At the r2SCAN with HSE06 band edges level, Mo on the Zn site (Mo_Zn) in cubic zinc(II) sulfide (remark: such peaks were too low in GaN) shows a PL band maximum ħω_max for radiative capture of a VBM hole in charge state 0 of 1.66 eV.